Simulation summary

When a Ni_i center in Y2HfN3 (No. 71) is calculated with DFT (r2SCAN), the ΔV_rel(Ni_i) is 17.1 Å^3 and the Ni-induced change in net cell magnetic moment (one atom added) is 0.00 μB. When a Ni_i center in cassiterite (SnO2) is calculated with DFT (r2SCAN), the ΔV_rel(Ni_i) is 18.3 Å^3 and the Ni-induced change in net cell magnetic moment (one atom added) is 1.41 μB. When a Ni_i center in TiW3 (No. 225) is calculated with DFT (r2SCAN), the ΔV_rel(Ni_i) is 15.9 Å^3 and the Ni-induced change in net cell magnetic moment (one atom added) is 0.00 μB. When interstitial Ni in Bi2Mg4O9 (P-3c1) is calculated with DFT (r2SCAN), the ΔV_rel(Ni_i) is 13.2 Å^3 and the Ni-induced change in net cell magnetic moment (one atom added) is 3.94 μB. We ran DFT (r2SCAN) on a Ni_i center in MnFe14Si (No. 65) and found that its ΔV_rel(Ni_i) is 22.5 Å^3 and its Ni-induced change in net cell magnetic moment (one atom added) is 3.51 μB.